First-principles data

LaBi2Te4I [P63mc, #186] / optB86b-vdW / net magnetic moment μ: 0.00 Bohr magnetons per atom
K5MnZrNbO5F6 [P-421m, #113] / PBEsol+U / high-frequency dielectric constant: 3.14 / minimum optical vibrational frequency: 36 cm^-1 / highest Γ-point phonon frequency including LO–TO splitting: 849 cm^-1 / maximum refractive index n over all polarization directions: 1.85 / largest principal Born effective charge of Zr: 7.58 e
Be2PdSe3 [P42/mmc, #131] / DFT-HSE06 / calculated E_g^dir: 2.29 eV / calculated energy gap including spin-orbit interaction: 1.70 eV
Ba8CdSnSb6O24 [I-4m2, #119] / r2SCAN+rVV10 / net magnetic moment μ: 0.00 Bohr magnetons per atom
Nb5ReNi2B6 [Amm2, #38] / DFT-r2SCAN / crystal density: 9.03 g/cc / energy above the convex hull of competing phases: 29 meV per atom / cohesive energy (E_coh): 6.83 eV per atom / D(E_F): 0.36 per eV per atom
CoNiSi4 [R-3m, #166], pair: Co Ni / a learned potential / ML-potential energy change for the most favourable interchange of two atoms (ML-relaxed cells, not DFT-relaxed): -0.05 eV / E(lowest other ordering) − E(crystal) from an ML potential (ML-relaxed cells without DFT relaxation, smallest cells only unless clearly negative in another): -5 meV per atom
AgGeSbO5 [Pna21, #33] / DFT-r2SCAN / shear modulus: 42 GPa / Young modulus: 105 GPa
α-sodium cobalt oxide / DFT-HSE06 / calculated E_g^dir: 4.23 eV